Computed values

Ga vacancy in the interface region of an Al$_{2}$O$_{3}$ overlayer on Ga-terminated GaAs(001), site 3.2 Å inside GaAs from interface 1, where the upper (001) face of GaAs, terminated by cations, meets Al$_{2}$O$_{3}$, with 4 As nearest neighbours by r2SCAN (remark: one site in one model; a metastable level in HSE06; not converged with the cell's size; the same calculation in HSE06 missed its lab check) -> transition level above valence band of GaAs (-2/-3) 0.56 eV
near-interface V_As in a pseudomorphic Al$_{0.25}$Ga$_{0.75}$As/GaAs(001) heterostructure, interface 1, 0.7 Å into GaAs, 4×Ga coordination by TASK (remark: one site in one model; the same calculation in HSE06 missed its lab check) -> transition level above valence band of GaAs (+1/-1) 0.62 eV
H_i near the interface of In$_{0.5}$Ga$_{0.5}$P grown pseudomorphically on GaAs(001), 7.1 Å deep in GaAs (interface 1), coordination 1 As + 1 Ga in charge state +1, 1 Ga in charge state -1 by r2SCAN (remark: one site in one model; a metastable level in HSE06; the same calculation in HSE06 missed its lab check) -> transition level above valence band of GaAs (0/-1) 0.23 eV